DFT results

With rev-vdW-DF2, we obtain for trigonal In7GaSe4S4 (space group P3m1, No. 156) (+1.5% biaxial strain in the (0001) plane) (remark: doubtful: the gap is so narrow that the bands may be inverted) a reciprocal of the direction-averaged inverse hole effective mass of 0.207 m₀.
With DFT (r2SCAN), we obtain for double perovskite LiLa2RuO6 (-1.2% biaxial strain in the (001) plane) an energy at which optical absorption first reaches 10 per micrometre of 2.337 eV, a power reflection coefficient at 589 nm of 24.79 %, a n(589 nm) of 2.981, an optical extinction coefficient at a wavelength of 589 nm of 0.090, a n(193 nm) of 2.379 and an optical extinction coefficient at a wavelength of 193 nm of 1.286.